Compound, Space group, Case, Method, Mean-field Curie temperature from energy mapping [K], θCW (fit to energies of magnetic configurations) [K], Width of the magnon spectrum from mapping the energies of magnetic orders onto a spin model [meV], Spin wave stiffness coefficient from exchange constants fitted to spin configurations [meV Å²]
Cd3CoCr8S16, P63mc, transition: Curie, r²SCAN fit to orders, 531, 1, 149, 195